First-principles data

Compound & System & Theory & Remark & Net Bader charge per area of the lower Ru [e/nm²] & Net Bader charge per area of the Nb [e/nm²] & Net Bader charge per area of the upper Ru [e/nm²] \\
\hline
hcp Ru(0001) / 4 atomic planes of bcc Nb(110) / hcp Ru(0001) junction & listed from the bottom up, matched at 11:9:11 surface cells, strained by up to 0.2%, each crystal's close-packed rows turned from the last one's by 5° then 5° & r2SCAN & an idealized interface & -4.9 & 9.7 & -4.9 \\